Computed values

| compound | symmetry | system | method | remark | result |
|---|---|---|---|---|---|
| Li₂MoSiN₄ | #82 | - | r²SCAN | - | net magnetization 0.00 μB per atom |
| Cs₂NaPd₃IrTe₆ | #166 | temperature: 300, bands: hse06, carriers: holes, doping: 19 | phonons at Γ and the response to a field (r2SCAN+rVV10) | - | zero-frequency dielectric constant ε(0) given to AMSET 13.0; effective polar optical phonon energy ħω_po 12 meV |
| TlGdTi2O6 | Pmn21 | - | HSE06, on the structure from r2SCAN | - | electronic contribution to the relative permittivity at the HSE06 level 6.07 |
| BeGeAs2 | I-42d | (111) surface | r²SCAN | may be polar | γ_surf 1.04 J/m2 |
| Ba₂FeWO₆ | #139 | - | r2SCAN+U | - | modulus of rigidity 62 GPa; E-modulus 162 GPa |
| In₂WN₄ | #91 | - | r2SCAN+rVV10 | - | density ρ 8.57 g/cm3; atomization energy per atom 4.85 eV atom⁻¹ |
| bismuth(III) oxide (Bi₂O₃) | #15 | - | r2SCAN+rVV10 | - | net magnetization 0.00 μB per atom |
| CaGdCoNi₃ | #160 | - | r²SCAN | - | maximum atomic magnetic moment μ_max 7.18 μB; spontaneous magnetization 0.64 T; absolute value of the spin polarization at E_F 44 %; energy change from FM to the most stable non-FM ordering -50 meV per magnetic atom |
| scandium monosulfide (ScS) | #187 | spin-orbit: if heavy | r²SCAN | - | α²F-weighted log-average phonon energy from r2SCAN, including any correction for SOC 22.8 meV; clean-limit λ_L (r2SCAN, SOC-corrected where applicable) 69 nm; intrinsic coherence length ξ_0 (r²SCAN, SOC-corrected where applicable) 162 nm; r2SCAN Fermi-surface spread of the superconducting gap Δ_k, including any spin-orbit correction 29 %; λ × mean-squared phonon energy from r2SCAN (SOC correction included, if any) 337 meV² |
| GaMo₄Se₄S₄ | #216 | - | r²SCAN | - | density ρ 5.76 g/cm3; formation energy with respect to competing phases -22 meV/atom; atomization energy per atom 4.48 eV atom⁻¹ |
| Ta₃Nb₃V₂Ir₈Ge₈ | #81 | - | r²SCAN | - | formation energy from the elements -0.67 eV atom⁻¹ |
| K₃CuO | #221 | - | r²SCAN | - | calculated electronic band gap 0.75 eV |
| cesium niobate (CsNbO₃) | #14 | - | r²SCAN | - | density ρ 4.79 g/cm3; formation energy with respect to competing phases -37 meV/atom; atomization energy per atom 5.86 eV atom⁻¹ |
| HfGe₄S₆ | #2 | - | HSE06, on the structure from r2SCAN+rVV10 | - | electronic contribution to the relative permittivity at the HSE06 level 8.79 |
| MgSn₂S₄ | #227 | - | r2SCAN+rVV10 | - | 555 nm reflectivity contrast between light polarizations 0 points |
| CsBr₂Cl₅ | #2 | - | r2SCAN+rVV10 | - | atomic volume 30.0 Å³/atom |